When Ne in Im-3m is calculated with HSE06+D3 (remark: doubtful: two programs disagree under rVV10), the volumetric mass density is 1.848 g/cm3, the mean distance to the closest neighbouring atom is 2.866 Å, the lattice parameter a is 3.310 Å and the mean distance d_avg of the 8 nearest atoms from the Ne site is 2.866 Å. In the lab, Ne (fcc, Fm-3m) shows a density of 1.444 g/cm³.
When ordered HgSe0.8Te0.2 in Immm, no. 71 is calculated with hybrid DFT (HSE06), the calculated VBM–CBM gap is 0.0 eV.
When YAg2Si2 in I4/mmm, no. 139 is calculated with DFT-PBEsol (remark: without LO-TO splitting), the highest phonon wavenumber at q = 0 (without LO–TO splitting) is 488 cm^-1.
We ran optB88-vdW on ordered SrTe0.75S0.25 in Pm-3m, no. 221 and found that its ΔEf is -1.9 eV atom⁻¹.